First-principles data

[LDA] PdNi4, (110) film, about 8 Å thick ({210} on the underlying cubic axes), with Fe for the outermost Ni: density of states within about 0.2 eV of the Fermi level = 1.052 states/eV per atom, spin polarisation near the Fermi level = -61.84 %, largest spin moment on one atom = 3.189 μB